Ca3Al2TiO8(10-1) (#4), CaAl-terminated, with O beneath by r2SCAN meta-GGA => occupied surface-state energy referenced to the valence band top 0.52 eV, unoccupied surface-state depth (E_c − E_ss) 0.11 eV, isotropic part of the surface stress tensor (positive for tension) -1.8 N/m
Pr2MoB2O9 (#2), self-trapped electron polaron by r2SCAN meta-GGA => polaron self-trapping energy 1.02 eV, E_c − E_t 2.15 eV, distortion energy E_dist 1.13 eV, hopping energy barrier E_hop 0.36 eV
Ge, silicon at a substitutional site next to bismuth at a substitutional site by HSE06 hybrid DFT => E_bind (positive if bound) for Bi_{Ge}^{+1} + Si_{Ge}^{0} → (Bi_{Ge}-Si_{Ge})^{+1} -0.03 eV
ordered Mg0.25Cd0.75Se (#215), Cd_Mg + Mg_Cd antisite pair, charge: 0 by r2SCAN+rVV10 => total energy change on exchanging the positions of two nearby atoms -0.01 eV